[r²SCAN+rVV10] CsNaPtCl6 (P312): splitting of the top two valence bands = 0.01 eV
[r2SCAN] RbKTl2O2 (Cm): heat of formation = -1.09 eV atom⁻¹
[r²SCAN+rVV10] Cs3TlCl6 (P2_1/c): hole effective mass along b = 3.9 m_e, effective hole mass parallel to a = 4.9 m_e, hole effective mass perpendicular to the ab plane = 46 m_e
[r²SCAN+U+rVV10] Rb2VIBr5 (Imm2): average spin moment ms per V site including the moments it induces = 1 μ_B
[r2SCAN] Sc3NiAl3Ge2 (P-62m): C11 = 191 GPa, C12 = 61.1 GPa, C13 = 66.3 GPa, C33 = 202 GPa, C44 = 102 GPa
[r²SCAN+U shifted to the HSE06 gap] CuNi9O10 (P-1): long-wavelength limit of the optical refractive index n∞ = 2.17, optical dielectric constant = 4.71, real refractive index (589 nm) = 2.25, long-wavelength birefringence = 0.095, birefringence value (Δn) at λ = 589 nm = 0.147, Abbe number = 16
[r²SCAN+rVV10] InSn3Se4 (P4/mmm): In 5s projected DOS at the Fermi level (states/eV per In atom) = 0.38, In 5p projected DOS at the Fermi level (states/eV per In atom) = 0.11, Sn 5s projected DOS at the Fermi level (states/eV per Sn atom) = 0.025, Sn 5p projected DOS at the Fermi level (states/eV per Sn atom) = 0.065, Se 4p projected DOS at the Fermi level (states/eV per Se atom) = 0.12
[r²SCAN+rVV10] Rb2KAg3P2 (R-3m): energy above the convex hull = 29 meV/atom, atomization energy per atom = 2.76 eV atom⁻¹, density = 4.50 g cm⁻³
[r2SCAN] TiNb14Al (P4/mmm): bare intraband plasma frequency ħω_p = 5.52 eV, lowest principal unscreened plasma frequency = 5.40 eV, first (lowest) plasmon energy = 20.63 eV, LSPR quality factor −ε′/ε″ (λ = 633 nm) = 0.54, solar-weighted absorptance of an optically thick sample = 31 %, light transmittance τv of a 10 nm layer = 24 %
[r²SCAN shifted to the HSE06 gap] Mg2(O2)F5 (Cmmm): long-wavelength limit of the optical refractive index n∞ = 1.80, optical dielectric constant = 3.24, real refractive index (589 nm) = 2.13, long-wavelength birefringence = 0.587, birefringence value (Δn) at λ = 589 nm = 1.000, E_onset (direct absorption, α = 1/μm) = 2.25 eV
[HSE06] SnSb2Te3 (P-3m1): theoretical band-gap energy = 0.00 eV
[r²SCAN+U] Ra2FePuO6 (Fm-3m): EFG tensor eigenvalue Vzz for Ra = -0.30 ×10²¹ V/m², ηQ(Ra) = 0.00, EFG tensor eigenvalue Vzz for Fe = -0.022 ×10²¹ V/m², ηQ(Fe) = 0.00, EFG tensor eigenvalue Vzz for O = 5.56 ×10²¹ V/m², ηQ(O) = 0.06
[r²SCAN+U] La3Co2ScO9 (P-3m1): Bader partial charge averaged over La sites = 2.15 e, Bader partial charge averaged over Co sites = 1.53 e, Bader partial charge averaged over Sc sites = 2.03 e, Bader partial charge averaged over O sites = -1.28 e
[HSE06] PaIBr2 (Imm2): theoretical band-gap energy = 1.25 eV
[r²SCAN+rVV10] BaMgBi3 (Pbcm): Mg quadrupolar coupling constant CQ (absolute value) = 7.78 MHz, max. NQR freq. (Mg) = 2.33 MHz
[r2SCAN] Ba2ZnO3 (C2/c): C46 = -1.8 GPa